near-interface Si dangling-bond defect (two Ge neighbors, one Si neighbor) in HfO2/SiO2/strained Si0.75Ge0.25(001) (lattice-matched in plane to Si), 0.6 Å into the Si0.75Ge0.25 from interface 4, the lower (001) face of Si0.75Ge0.25 against SiO2, total charge -1, reaction: Si-H → bare Si + H in a nearby bond
functional: DFT-r2SCAN
remark: one path at one site in one model; the bonds that change differ from those named; the same calculation in HSE06 missed its lab check
energy of the transition state relative to the neutral passivated site alone and an electron at the conduction edge of Si0.75Ge0.25: 2.61 eV
energy of the final state relative to the neutral passivated site alone and an electron at the conduction edge of Si0.75Ge0.25: 2.16 eV